DFT results

When the reaction N-[C4H8O]* + HfI4 → N-HfI3* + [C4H8O]I* at a full inhibitor layer of butanal (bound by butanal → C4H8O*; 0.9 per nm²) on a-Si₃N₄ slab terminated by NH₂ (4.3 nm⁻²) and NH (4.3 nm⁻²) (A = 1.16 nm² per cell) is calculated with HSE06-D3(BJ)//r²SCAN+rVV10 (remark: not checked against measurements; an unconfirmed saddle; its edge-sharing tetrahedra may be unusually reactive; one patch of a glass that a learned potential made; the slab has a lower form), the transition-state level, with the zero of energy at the separated reactants is -1.09 eV and the Ea from the adsorbed state is 1.26 eV. We ran r²SCAN+rVV10 on the reaction Ru(EtCp)2 → Ru(EtCp)* + EtCp* (Ru(EtCp)2 = bis(ethylcyclopentadienyl)ruthenium) at a full inhibitor layer of (dimethylamino)trimethylsilane (bound by SiMe3(NMe2) → SiC5H14N* + ½ H2; 2.0 per nm²), less one molecule per cell, on Co(0001) (clean surface) (A = 1.47 nm² per cell) (remark: not checked against measurements; from a constrained structure, not a true saddle) and found that its transition-state level, with the zero of energy at the separated reactants is -0.25 eV, its Ea from the adsorbed state is 1.04 eV and its inhibitor-induced shift in transition-state energy (inhibited minus uninhibited surface, each at its best site) is 0.37 eV. We ran ωB97M-V//r²SCAN+rVV10 on the reaction [C4H9S]* + MoO2Cl2 → Cl* + [C4H9S]MoO2Cl at a full inhibitor layer of butanethiol (bound by BuSH + OH* → C4H9S* + H2O; 3.3 per nm²), less one molecule per cell, on OH-terminated amorphous HfO₂ (6.7 OH nm⁻²) (A = 1.19 nm² per cell) (remark: not checked against measurements; from a constrained structure, not a true saddle; one patch of a glass that a learned potential made; the constraint may raise the top) and found that its transition-state level, with the zero of energy at the separated reactants is -0.84 eV and its Ea from the adsorbed state is 0.41 eV. We ran rev-vdW-DF2//r²SCAN+rVV10 on the reaction O-H* + Ru(EtCp)2 → O-Ru(EtCp)* + EtCpH (Ru(EtCp)2 = bis(ethylcyclopentadienyl)ruthenium) at a full inhibitor layer of pivalic acid (bound by tBuCOOH + OH* → C5H9O2* + H2O; 2.8 per nm²), less one molecule per cell, on OH-terminated amorphous SiO₂ (4.1 OH nm⁻²) (A = 1.45 nm² per cell) (remark: not checked against measurements; an unconfirmed saddle; one patch of a glass that a learned potential made; the slab has a lower form) and found that its transition-state level, with the zero of energy at the separated reactants is 1.20 eV and its Ea from the adsorbed state is 2.10 eV. We ran optB88-vdW//r²SCAN+rVV10 on the reaction O-H* + MoOCl4 → O-MoOCl3* + HCl at a full inhibitor layer of bis(dimethylamino)dimethylsilane (bound by SiMe2(NMe2)2 + H* → SiC4H12N* + C2H7N; 1.8 per nm²), less one molecule per cell, on amorphous Al2O3 with 7.2 OH per nm² (1.11 nm² cell) (remark: not checked against measurements; one patch of a glass that a learned potential made; the slab has a lower form) and found that its transition-state level, with the zero of energy at the separated reactants is -0.98 eV, its Ea from the adsorbed state is 0.05 eV and its inhibitor-induced shift in transition-state energy (inhibited minus uninhibited surface, each at its best site) is 0.22 eV. We ran optB88-vdW//r²SCAN+rVV10 on the reaction [C6H12S]H* + RuO4 → [C6H12S]ORuO2(OH)* at a full inhibitor layer of hexanethiol (bound by HexSH → C6H13S* + ½ H2; 6.1 per nm²) on bare Cu(111) (1.48 nm² cell) (remark: not checked against measurements; the top may be a constrained point on the way into the layer) and found that its transition-state level, with the zero of energy at the separated reactants is 0.99 eV. When the reaction Si-N + H2O → Si-OH + H-N of one molecule with one Si-N bond in Si-rich hydrogenated amorphous silicon nitride (a-SiN:H, 13 at.% H, Si₅₂N₅₆H₁₆ supercell) (bond selected as typical, Si–N distance 1.71 Å, first shell of 4 N for the attacked Si and 3 Si for the leaving N, Si–N–Si angles involving the bond 105°, 117°) is calculated with r²SCAN on r²SCAN+rVV10 geometries (remark: barely checked against measurements; the glass is a bond-switching model; probably about 0.2 eV too low, to judge by coupled cluster on molecules; the attacked bond doesn't fully break), the energy of the transition state with respect to the separated reactants (free molecule and glass) is 1.63 eV and the barrier to reaction from the molecule's energetically most favourable state beside the bond is 1.90 eV. We ran optB88-vdW//r²SCAN+rVV10 on the reaction Ru(tmm)(CO)3 → Ru(tmm)(CO)2* + CO* (Ru(tmm)(CO)3 = tricarbonyl(trimethylenemethane)ruthenium) at a full inhibitor layer of methanethiol (bound by MeSH → CH3S* + ½ H2; 6.2 per nm²) on bare TiN(100) (1.78 nm² cell) (remark: not checked against measurements; from a constrained structure, not a true saddle) and found that its transition-state level, with the zero of energy at the separated reactants is 1.03 eV, its Ea from the adsorbed state is 1.60 eV and its inhibitor-induced shift in transition-state energy (inhibited minus uninhibited surface, each at its best site) is 1.60 eV. When the reaction HfCl4 → HfCl3* + Cl* at a full inhibitor layer of CF3COOH (bound by CF3COOH → C2O2F3* + ½ H2; 6.3 per nm²) on Ru(0001) (clean surface) (A = 1.57 nm² per cell) is calculated with rev-vdW-DF2//r²SCAN+rVV10 (remark: not checked against measurements; the inhibitors move aside, over an unknown barrier), the transition-state level, with the zero of energy at the separated reactants is 2.31 eV, the Ea from the adsorbed state is 2.57 eV, the inhibitor-induced shift in transition-state energy (inhibited minus uninhibited surface, each at its best site) is 4.63 eV and the ΔE_rxn (separated reactants → adsorbed products) is -0.23 eV. When the reaction AlMe2(OiPr) → AlC4H10O* + CH3* (AlMe2(OiPr) = isopropoxodimethylaluminium) at a full inhibitor layer of acetylacetone (enol) (bound by Hacac → C5H7O2* + ½ H2; 2.7 per nm²), less one molecule per cell, on W(110) (clean surface) (A = 1.48 nm² per cell) is calculated with rev-vdW-DF2//r²SCAN+rVV10 (remark: not checked against measurements; from a constrained structure, not a true saddle), the transition-state level, with the zero of energy at the separated reactants is -2.22 eV and the inhibitor-induced shift in transition-state energy (inhibited minus uninhibited surface, each at its best site) is 0.33 eV. We ran optB88-vdW//r²SCAN+rVV10 on the reaction Ru(EtCp)2 → C14H17Ru* + H* (by C-H scission; Ru(EtCp)2 = bis(ethylcyclopentadienyl)ruthenium) at a full inhibitor layer of ethanol (bound by EtOH → C2H5O* + ½ H2; 5.9 per nm²) on bare Mo(110) (1.54 nm² cell) (remark: not checked against measurements; an unconfirmed saddle) and found that its transition-state level, with the zero of energy at the separated reactants is 0.70 eV, its Ea from the adsorbed state is 1.54 eV and its inhibitor-induced shift in transition-state energy (inhibited minus uninhibited surface, each at its best site) is 3.19 eV.